Calculated properties

## Ga dangling bond (backed by three As) with Si in place of the Ga near the interface of Al2O3 on In0.5Ga0.5As(110), 0.8 Å into the In0.5Ga0.5As from interface 2, the lower (110) face of In0.5Ga0.5As against Al2O3
HSE06 results
remark: one site in one model
net spin moment (charge state +1): 1 μB
length of the Si atom's shortest bond, to As (charge state +1): 2.366 Å
intrinsic atomic orbital (IAO) charge of the Si atom (charge state +1): 0.20 e
largest Hirshfeld spin of one atom, on Si (charge state +1): 0.53 μB

## O vacancy near the amorphous-Al<sub>2</sub>O<sub>3</sub>/bixbyite-In<sub>2</sub>O<sub>3</sub>(001) interface, 7.3 Å into the bixbyite In2O3 from interface 1, at a site bonded to 4 In
HSE06 results
remark: one site in one model
net spin moment (charge state +2): 0.00 μB
shortest distance across the vacancy, In-In (charge state +2): 3.61 Å

## an O vacancy near the interface of SiO2 on Si(001) (model 3), 2.7 Å into the amorphous SiO2 from interface 1, at a site bonded to 2 Si
HSE06 results
remark: one site in one model
net spin moment (charge state 0): 0.00 μB
shortest distance across the vacancy, Si-Si (charge state 0): 2.40 Å

## O vacancy near the interfaces of Hf<sub>0.5</sub>Zr<sub>0.5</sub>O<sub>2</sub> over SiO<sub>2</sub> on Si(001), 1.8 Å into the amorphous Hf0.5Zr0.5O2 from interface 3, the second interface of SiO2 with Hf0.5Zr0.5O2, at a site bonded to 1 Hf + 1 Si
HSE06 results
remark: one site in one model
net spin moment (charge state +2): 0.00 μB
shortest distance across the vacancy, Si-Hf (charge state +2): 4.96 Å

## Cl on S's site in free-standing monolayer WSSe (Janus 2H)
HSE06 results
remark: such sites, shapes and spins missed their lab check
net spin moment (charge +1): 0.0 μB
distance from the Cl atom to its nearest neighbour, W (charge +1): 2.47 Å
Bader charge of the Cl atom (charge +1): -0.54 e
net spin moment (charge 0): 1 μB
distance from the Cl atom to its nearest neighbour, W (charge 0): 2.48 Å
Bader charge of the Cl atom (charge 0): -0.56 e

## substitutional titanium (Ti_In) with additional hydrogen near the a-HfO<sub>2</sub>/a-In<sub>3</sub>GaZn<sub>2</sub>O<sub>8</sub> heterointerface, 3.1 Å into the amorphous In3GaZn2O8 from interface 1
HSE06 results
remark: one site in one model
net spin moment (charge state +2): 0.00 μB

## Al on Ga's site with added H near the interface of amorphous SiO<sub>2</sub> on amorphous InGaZnO<sub>4</sub> (model 2), 2.3 Å into the amorphous InGaZnO4 from interface 1
HSE06 results
remark: one site in one model
net spin moment (charge state +1): 0.00 μB

## V_O with 2 N substituting for 2 adjacent O, near the amorphous Al<sub>2</sub>O<sub>3</sub>/amorphous InGa<sub>3</sub>Zn<sub>2</sub>O<sub>8</sub> interface, 0.3 Å into the amorphous InGa3Zn2O8 from interface 1
HSE06 results
remark: one site in one model
net spin moment (charge state -1): 1 μB
largest Hirshfeld spin of one atom, on Zn (charge state -1): 0.28 μB

## free-standing 1T-SnS<sub>2</sub> monolayer with In at the Sn site
HSE06 results
remark: such sites, shapes and spins missed their lab check
net spin moment (charge 0): 1 μB
distance from the In atom to its nearest neighbour, S (charge 0): 2.61 Å
Bader charge of the In atom (charge 0): 1.40 e
net spin moment (charge -1): 0.0 μB
distance from the In atom to its nearest neighbour, S (charge -1): 2.63 Å
Bader charge of the In atom (charge -1): 1.45 e

## V_O with 2 added H near the a-Al<sub>2</sub>O<sub>3</sub>/a-InGaZn<sub>4</sub>O<sub>7</sub> interface, 0.2 Å into the amorphous InGaZn4O7 from interface 2
HSE06 results
remark: one site in one model
net spin moment (charge state 0): 0.00 μB

## Si_db + H (site back-bonded to three Si) near the interface of a HfO<sub>2</sub> film on a Si(001) substrate, 0.7 Å into the Si from interface 2, the lower (001) face of Si against HfO2
HSE06 results
remark: one site in one model
net spin moment (charge state 0): 0.00 μB

## threefold-coordinated Ge site (two Ge neighbors, one O neighbor) with F added to its dangling bond near the HfO<sub>2</sub>/Ge(001) boundary, 0.3 Å into the Ge from interface 2, the lower (001) face of Ge against HfO2
HSE06 results
remark: one site in one model
net spin moment (charge state 0): 0.00 μB
length of the F atom's shortest bond, to Ge (charge state 0): 1.718 Å
intrinsic atomic orbital (IAO) charge of the F atom (charge state 0): -0.49 e

## C dangling bond (backed by three Si, a C adatom over a second-layer C) near the interface of SiO2 on the polar faces of 4H-SiC, 0.4 Å into the amorphous SiO2 from interface 1, the Si face, (0001), of 4H-SiC against SiO2
HSE06 results
remark: one site in one model
net spin moment (charge state 0): 1 μB
length of the C atom's shortest bond, to Si (charge state 0): 1.985 Å
intrinsic atomic orbital (IAO) charge of the C atom (charge state 0): -0.69 e
largest Hirshfeld spin of one atom, on C (charge state 0): 0.69 μB

## interstitial hydrogen near the interface between Si<sub>3</sub>N<sub>4</sub> and Si(001), 0.5 Å into the Si from interface 1, bonded to 1 N at charge +1, bonded to 2 Si at charge -1
HSE06 results
remark: one site in one model
net spin moment (charge state -1): 0.00 μB
length of the H atom's shortest bond, to Si (charge state -1): 1.61 Å
intrinsic atomic orbital (IAO) charge of the H atom (charge state -1): -0.26 e

## Hf_Mo point defect in suspended monolayer 2H-MoS<sub>2</sub>
HSE06 results
remark: the spin is unsure; may be a broken-symmetry spin state; such sites, shapes and spins missed their lab check
net spin moment (charge +1): 1 μB
net spin moment (charge 0): 0.0 μB

## N vacancy near the interface of Si<sub>3</sub>N<sub>4</sub> deposited on the polar faces of Al<sub>0.25</sub>Ga<sub>0.75</sub>N, 3.7 Å into the amorphous Si3N4 from interface 2, the N face, (000-1), of Al0.25Ga0.75N against Si3N4, at a site bonded to 3 Si
HSE06 results
remark: one site in one model; the defect moves or rebonds away from this site
net spin moment (charge state +3): 0.00 μB
shortest distance across the vacancy, Si-Si (charge state +3): 4.76 Å

## interstitial H near the interfaces of the Si(001)/SiO<sub>2</sub>/HfO<sub>2</sub> stack, 1.0 Å into the Si from interface 1, the upper (001) face of Si against SiO2, bonded to 2 Si at charge +1, bonded to 1 Si at charge -1
HSE06 results
remark: one site in one model
net spin moment (charge state +1): 0.00 μB
length of the H atom's shortest bond, to Si (charge state +1): 1.575 Å
intrinsic atomic orbital (IAO) charge of the H atom (charge state +1): -0.17 e

## Hf atom at an interstitial site inside a suspended 1T-HfSe<sub>2</sub> monolayer
HSE06 results
remark: the same atoms are lower as another defect; the spin is unsure; a carrier spreads over the cell; such sites, shapes and spins missed their lab check
net spin moment (charge 0): 2 μB

## O interstitial near the amorphous Al<sub>2</sub>O<sub>3</sub>/amorphous InGaZnO<sub>4</sub> interface, 2.3 Å into the amorphous Al2O3 from interface 1, bonded to 1 Al + 1 In + 1 O at charge +1, bonded to 2 Al + 1 In at charge -2
HSE06 results
remark: one site in one model; the defect moves or rebonds away from this site
net spin moment (charge state -1): 1 μB
length of the O atom's shortest bond, to Al (charge state -1): 1.808 Å
intrinsic atomic orbital (IAO) charge of the O atom (charge state -1): -0.75 e
largest Hirshfeld spin of one atom, on O (charge state -1): 0.53 μB

## Al atom adsorbed on the surface of a freestanding 1T-ZrS<sub>2</sub> monolayer
HSE06 results
remark: such sites, shapes and spins missed their lab check
net spin moment (charge +2): 1 μB
distance from the Al atom to its nearest neighbour, S (charge +2): 2.31 Å
height of the Al atom above the sheet's outer atomic plane (charge +2): 1.15 Å
Bader charge of the Al atom (charge +2): 1.72 e
net spin moment (charge +1): 0.0 μB
distance from the Al atom to its nearest neighbour, S (charge +1): 2.63 Å

## Cl_S in free-standing puckered monolayer SnS
HSE06 results
remark: such sites, shapes and spins missed their lab check
net spin moment (charge +1): 0.0 μB
distance from the Cl atom to its nearest neighbour, Sn (charge +1): 2.62 Å
Bader charge of the Cl atom (charge +1): -0.71 e
net spin moment (charge 0): 1 μB
distance from the Cl atom to its nearest neighbour, Sn (charge 0): 2.59 Å
Bader charge of the Cl atom (charge 0): -0.71 e

## O vacancy with 2 La in place of 2 Hf beside it near the interface of monoclinic HfO2(001) on amorphous SiO2, 0.7 Å into the monoclinic HfO2 from interface 1
HSE06 results
remark: one site in one model
net spin moment (charge state +1): 1 μB
largest Hirshfeld spin of one atom, on O (charge state +1): 0.66 μB

## undercoordinated O with one Hf neighbor near the interface of amorphous HfO<sub>2</sub> on monolayer WSe<sub>2</sub>, 1.3 Å into the amorphous HfO2 from interface 1
HSE06+D3(BJ) results
remark: one site in one model
net spin moment (charge state 0): 1 μB
length of the O atom's shortest bond, to Hf (charge state 0): 1.998 Å
intrinsic atomic orbital (IAO) charge of the O atom (charge state 0): -0.46 e
largest Hirshfeld spin of one atom, on O (charge state 0): 0.90 μB

## W-site Cr paired with a neighbouring S vacancy in free-standing ML 2H-WS<sub>2</sub>
HSE06 results
remark: the spin is unsure; such sites, shapes and spins missed their lab check
net spin moment (charge 0): 2 μB

## O on Se's site in free-standing monolayer GeSe (puckered)
HSE06 results
remark: such sites, shapes and spins missed their lab check
net spin moment (charge -1): 1 μB
distance from the O atom to its nearest neighbour, Ge (charge -1): 1.77 Å
Bader charge of the O atom (charge -1): -1.30 e
net spin moment (charge -2): 0.0 μB
distance from the O atom to its nearest neighbour, Ge (charge -2): 1.82 Å
Bader charge of the O atom (charge -2): -1.31 e

## individual C atom on a suspended single-layer h-BN membrane with an isolated boron monovacancy, at the transition state for passing through
HSE06-D3(BJ) on r2SCAN+rVV10 geometries results
net spin moment: 1 μB
calculated gap between the filled and empty levels at Γ (in a periodic sheet of 71 atoms): 1.99 eV

## Ti on an inner site of S in free-standing monolayer TiS3
HSE06 results
remark: the same atoms are lower as another defect; the spin is unsure; may be a broken-symmetry spin state; a carrier spreads over the cell; such sites, shapes and spins missed their lab check
net spin moment (charge 0): 2 μB

## an O vacancy with added H near the interface of amorphous HfO2 on amorphous InGa3Zn2O8, 0.7 Å into the amorphous InGa3Zn2O8 from interface 1
HSE06 results
remark: one site in one model; the passivant doesn't stay bonded at the defect; its depth differs with its charge
net spin moment (charge state +3): 0.00 μB
length of the H atom's shortest bond, to O (charge state +3): 0.971 Å
intrinsic atomic orbital (IAO) charge of the H atom (charge state +3): 0.38 e

## extra Co atom in hydrogenated amorphous silicon carbide (SiC:H) with 42% H, charge 0, mean over cells
r2SCAN results
remark: the glass is a bond-switching model
net spin moment (at the start of migration): 1 μB
distance from Co to its nearest atom (at the start of migration): 1.76 Å
strain energy of the glass (at the start of migration): 2.09 eV

## V_O with NH added, near the amorphous HfO<sub>2</sub>/amorphous In<sub>2</sub>O<sub>3</sub> interface, 1.0 Å into the amorphous HfO2 from interface 1
HSE06 results
remark: one site in one model; the passivant doesn't stay bonded at the defect; its depth differs with its charge
net spin moment (charge state +4): 2 μB
largest Hirshfeld spin of one atom, on N (charge state +4): 0.98 μB

## interstitial hydrogen near the interface between Si<sub>4</sub>O<sub>5</sub>N<sub>2</sub> and Si(001), 1.9 Å into the amorphous Si4O5N2 from interface 2, bonded to 1 N at charge +1, bonded to 1 Si at charge -1
HSE06 results
remark: one site in one model
net spin moment (charge state +1): 0.00 μB
length of the H atom's shortest bond, to N (charge state +1): 1.028 Å
intrinsic atomic orbital (IAO) charge of the H atom (charge state +1): 0.34 e

## O vacancy near the amorphous HfO<sub>2</sub>/amorphous InGaZn<sub>4</sub>O<sub>7</sub> interface, 0.9 Å into the amorphous InGaZn4O7 from interface 2, at a site bonded to 1 Hf + 1 In + 2 Zn
HSE06 results
remark: one site in one model
net spin moment (charge state +1): 1 μB
shortest distance across the vacancy, Zn-In (charge state +1): 3.08 Å
largest Hirshfeld spin of one atom, on In (charge state +1): 0.30 μB